| compound | symmetry | method | result |
|---|---|---|---|
| MgScYLa | F4̄3m | DFT-r2SCAN | unscreened Drude plasma energy 2.71 eV; first (lowest) plasmon energy 11.43 eV; plasmonic quality factor −ε_1/ε_2 at 633 nm 0.19; solar absorptance at zero transmittance 40 %; VLT (10 nm film) 26 %; average imaginary part of the interband relative permittivity (800–2500 nm) 36 |
| Zr2CuZn16 | R3m | DFT-r2SCAN | unscreened Drude plasma energy 4.00 eV; minimum principal-axis bare plasma energy ħω_p,min 3.93 eV; first (lowest) plasmon energy 13.46 eV; solar absorptance at zero transmittance 42 %; VLT (10 nm film) 20 %; energy width ΔE of the hyperbolic window 0.00 eV |
| MgB | R3̄m | DFT-r2SCAN | unscreened Drude plasma energy 5.81 eV; minimum principal-axis bare plasma energy ħω_p,min 4.90 eV; first (lowest) plasmon energy 4.40 eV; transparency bandwidth above the plasmon resonance 0.00 eV; plasmonic quality factor −ε_1/ε_2 at 633 nm 1.5; solar absorptance at zero transmittance 29 % |
| GaCu₂Sc | P6₃/mmc | DFT-r2SCAN | unscreened Drude plasma energy 4.58 eV; minimum principal-axis bare plasma energy ħω_p,min 3.40 eV; first (lowest) plasmon energy 13.89 eV; solar absorptance at zero transmittance 44 %; VLT (10 nm film) 29 %; energy width ΔE of the hyperbolic window 0.00 eV |
| Sc₆C₂Se₃S | C2/m | DFT-r2SCAN | unscreened Drude plasma energy 3.50 eV; minimum principal-axis bare plasma energy ħω_p,min 2.43 eV; first (lowest) plasmon energy 1.28 eV; transparency bandwidth above the plasmon resonance 0.00 eV; solar absorptance at zero transmittance 64 %; VLT (10 nm film) 46 % |
| GaGd₃N | Pm3̄m | DFT-r2SCAN | unscreened Drude plasma energy 2.90 eV; first (lowest) plasmon energy 13.31 eV; onset of interband transitions 0.42 eV; solar absorptance at zero transmittance 52 %; VLT (10 nm film) 21 %; average imaginary part of the interband relative permittivity (800–2500 nm) 13 |
| Ti2PS | R3m | DFT-r2SCAN | unscreened Drude plasma energy 3.83 eV; minimum principal-axis bare plasma energy ħω_p,min 3.67 eV; first (lowest) plasmon energy 20.65 eV; plasmonic quality factor −ε_1/ε_2 at 633 nm 0.39; solar absorptance at zero transmittance 46 %; VLT (10 nm film) 38 % |
| ZrFeCoSn | F-43m | DFT-r2SCAN | unscreened Drude plasma energy 3.42 eV; first (lowest) plasmon energy 17.63 eV; solar absorptance at zero transmittance 50 %; VLT (10 nm film) 27 %; average imaginary part of the interband relative permittivity (800–2500 nm) 24 |